DFT results

| compound | space group | functional | result |
|---|---|---|---|
| Ni2SbTe | P-6m2 | r2SCAN meta-GGA | volumetric mass density 8.60 g/cm³; energy relative to the most stable decomposition products 42 meV atom⁻¹; atomisation energy per atom 3.73 eV atom⁻¹; electronic DOS g(EF) 0.59 per eV per atom |
| CuBeGaSe3 | Cc | r2SCAN meta-GGA | volumetric mass density 5.21 g/cm³; energy relative to the most stable decomposition products 26 meV atom⁻¹; atomisation energy per atom 3.69 eV atom⁻¹ |
| GdAgSb2 | P4/nmm | r2SCAN meta-GGA | volumetric mass density 8.47 g/cm³; energy relative to the most stable decomposition products -33 meV atom⁻¹; atomisation energy per atom 3.70 eV atom⁻¹; electronic DOS g(EF) 0.26 per eV per atom |
| tetragonal Y5Ni2Sb | I4/mcm | GGA-PBEsol | volumetric mass density 6.03 g/cm³; energy relative to the most stable decomposition products 10 meV atom⁻¹; electronic DOS g(EF) 0.87 per eV per atom |
| monoclinic K5Hg2Te5 | C2/m | r2SCAN+rVV10 | volumetric mass density 4.61 g/cm³; energy relative to the most stable decomposition products 100 meV atom⁻¹; atomisation energy per atom 2.36 eV atom⁻¹; electronic DOS g(EF) 0.30 per eV per atom |
| tetragonal Mg2SnSiP4 | I-4 | r2SCAN meta-GGA | volumetric mass density 2.89 g/cm³; energy relative to the most stable decomposition products 4 meV atom⁻¹; atomisation energy per atom 3.58 eV atom⁻¹ |
| NiCu6Zn12 | R-3 | r2SCAN+rVV10 | volumetric mass density 8.32 g/cm³; energy relative to the most stable decomposition products 36 meV atom⁻¹; atomisation energy per atom 2.73 eV atom⁻¹; electronic DOS g(EF) 0.28 per eV per atom |
| hexagonal Ho3Rh2In4 | P-6 | r2SCAN+rVV10 | volumetric mass density 9.85 g/cm³; energy relative to the most stable decomposition products -22 meV atom⁻¹; electronic DOS g(EF) 0.57 per eV per atom |